Calculated properties

1. ordered Zn<sub>0.5</sub>Hg<sub>0.5</sub>Te (P3m1, No. 156), under biaxial strain of -1.5% in the (11-20) plane: PBEsol (remark: without LO-TO splitting) maximum zone-center phonon frequency (no LO-TO splitting) 187 cm-1
2. dinickel germanide (P6<sub>3</sub>/mmc, No. 194): r2SCAN atomic volume 11.5 Å³ per atom